Simulation summary

Formula, Symmetry, Case, Theory, Remark, Isotropic ²⁹Si hyperfine coupling a [MHz], Axial ²⁹Si hyperfine coupling b (A∥ = a + 2b) [MHz]
diamond cubic silicon, -, "substitutional Pt complexed with the H interstitial, charge 0, spin 1/2, about Cs symmetry, nucleus: Si with 4 Si at 2.36 to 2.38 Å, 3.89 Å from the atom with the most spin, mean of 2 alike", PBEsol on HSE06 geometries, the isotropic part lacks core polarization, -13.6, -2.65
beta-silicon nitride, P6_3/m, "As incorporated on the N sublattice, charge +1, spin 1/2, on the N site with 3 Si at a mean 1.73 Å, about C3h symmetry, nucleus: Si with 4 N at 1.72 to 1.74 Å, 3.98 Å from the atom with the most spin, mean of 6 alike", DD-PBE0 on HSE06 geometries, this charge is never the stable one; the isotropic part lacks core polarization, -0.74, -0.21